[HSE06] Ba2V3O9 (space group P21), Ta substituting for V (site 2 of 3), 1 in 6: computed energy of the lowest unoccupied state relative to the highest occupied state = 3.030 eV, total spin magnetic moment of the cell = 2 Bohr magnetons, largest local spin magnetic moment μ_spin = 0.780 Bohr magnetons
[r2SCAN+D3(BJ)-ATM] Cd3SSeTe (space group #9), bismuth atom occupying a tellurium lattice site, on 1 of 6 sublattice sites (remark: doubtful): total spin magnetic moment of the cell = 0.333 Bohr magnetons, largest local spin magnetic moment μ_spin = 0.102 Bohr magnetons
[PBEsol+DMFT] manganese platinum fluoride MnPtF6 (space group #148) (remark: not the ground state): largest persistent d-electron local moment in the paramagnet = 4.858 Bohr magnetons, maximum equal-time d-shell moment = 4.872 Bohr magnetons
[r2SCAN] La4Ag2As4SO (space group #8): CBM effective mass = 0.50 mₑ
[HSE06] chalcopyrite ZnSiP2, tungsten atom occupying a silicon lattice site, on 1 of 8 sublattice sites: computed maximum bandgap in the neighbourhood of the Fermi energy = 0.708 eV, computed energy of the lowest unoccupied state relative to the highest occupied state = 0.708 eV, total spin magnetic moment of the cell = 2 Bohr magnetons, largest local spin magnetic moment μ_spin = 1.317 Bohr magnetons; vs measured: undoped ZnSiP2 (chalcopyrite, I-42d): band gap = 2.07 eV (298 K, pseudodirect, possibly indirect)
[MACE-MPA-0+D3(BJ) (machine-learned potential)] ruthenium indium iodide RuInI6 (space group #5), two-dimensional crystal, 1-layer slab: cleavage energy Ecl = 0.3 J m⁻²
[PBEsol] iron copper oxide FeCuO3 (space group #148), (0001) surface, 18.2 Å thin film (remark: not the ground state): largest local spin magnetic moment μ_spin = 1.884 Bohr magnetons
[MS1] CaS2O6, sodium atom occupying a calcium lattice site in a sheet, on 1 of 4 sublattice sites: total spin magnetic moment of the cell = 1 Bohr magnetons, largest local spin magnetic moment μ_spin = 0.045 Bohr magnetons
[PET-MAD-S 1.6 (machine-learned potential)] intermetallic TaNb3W3 (space group #63): isotropic shear modulus μ (Hill approximation) = 59.07 GPa, Young's modulus E in the Hill approximation = 157.6 GPa, highest zone-center phonon frequency of the computed cell = 208.2 cm⁻¹, formation energy referenced to the I4/mmm phases of Ta4W3 and Nb4W3 = 0.430 meV/atom, VRH Poisson's ratio = 0.334, longitudinal sound speed in the polycrystalline material = 4.113 km/s
[PBEsol] YCu3Se3 (space group R-3), Mg substituting for Cu, 1 in 12 (remark: doubtful): total spin magnetic moment of the cell = 0.117 Bohr magnetons, largest local spin magnetic moment μ_spin = 0.014 Bohr magnetons
[HSE06] intermetallic Sc2RuZn4 (space group #129), (100) surface, 13.4 Å thin film: computed energy band gap = 0.0 eV
[PBEsol] Pb3Sn3S4Se2 (space group #2), aluminum atom occupying a tin lattice site (next to 3 S and 3 Se), on 1 of 9 sublattice sites: energy of substitution = -0.2 eV